DFT results

Mg2Pd3Sb (P-3m1) by mBEEF -> calculated VBM–CBM gap 0.00 eV
cubic Sr₂TiTaO₆ (strontium titanium tantalum oxide) (Fm3̄m), neutral Sr antisite on the Ti site, 40-atom supercell, elemental reference states by HSE06 (remark: doubtful: it includes the strain energy of another functional's geometry) -> energy of formation 4.40 eV
orthorhombic BaPdCl₄ (barium palladium chloride) (Pbcn), Ga incorporated on the Pd sublattice, site fraction 1/4 by r²SCANh (remark: doubtful) -> calculated largest E_g near the Fermi energy 1.287 eV
monoclinic Cu₂CdGeSSe₃ (Cm), (010) surface plane, film thickness 8.0 Å by HSEsol -> calculated VBM–CBM gap 1.94 eV
tetragonal Zr-Ti-Ag compound ZrTiAg (P4/nmm), (100) surface plane, film thickness 10.4 Å by PBEsol+DMFT -> largest long-lived d-shell local moment in the paramagnetic state 0.546 Bohr magnetons, max. d-shell μ_inst 1.763 Bohr magnetons, mass enhancement factor 1.188
triclinic H₂InAsO₅ (P1̄), Pb incorporated on the In sublattice, site fraction 1/4 by r2SCAN -> substitution energy E_sub 2.88 eV
PrCrO4 (I41/amd), (110) surface, 10.2 Å film by PBEsol -> work function Φ 4.57 eV
orthorhombic Mg-Zr-Rh compound MgZrRh (Pnma), (001) surface plane, film thickness 12.2 Å by r2SCAN -> calculated VBM–CBM gap 0.00 eV
monoclinic V₄SiSb₂ (C2/c), Ga incorporated on the Si sublattice, site fraction 1/4 by r2SCAN -> average DOS within approximately ±0.4 eV of the Fermi level 0.757 states/eV per atom
BaPd2Au (R-3m) by r2SCAN -> calculated VBM–CBM gap 0.00 eV
tetragonal La₂Ni₄P₃ (lanthanum nickel phosphide) (I4̄m2) by PBEsol+DMFT -> largest long-lived d-shell local moment in the paramagnetic state 0.043 Bohr magnetons, max. d-shell μ_inst 0.998 Bohr magnetons, mass enhancement factor 1.181
Sc2MnFeCGe2 (Cm) by PBEsol -> closest atom–atom distance 1.767 Å
orthorhombic La₂GaTe (lanthanum gallium telluride) (Cmcm), Al incorporated on the Ga sublattice, site fraction 1/8 by PET-OMAD-S (machine-learned potential) -> substitution energy E_sub 0.59 eV
Cs₂LiFeCl₆ (cesium lithium iron chloride), thin (110)-oriented layer, ca. 14 Å thick, outermost chlorine exchanged for bromine by HISS -> magnetic moment 0.50 μ_B/atom
orthorhombic CsMg₃CdAs₃ (cesium magnesium cadmium arsenide) (Pmm2), neutral As antisite on the Mg site (site 1 of 3), 32-site supercell by r2SCAN -> total spin moment m_s of the cell 1 Bohr magnetons, maximum local spin moment 0.275 Bohr magnetons
fluorite PaO₂, (111) surface plane, film thickness 12.5 Å by SevenNet-l3i5 (machine-learned potential) -> surface energy 0.89 J/m^2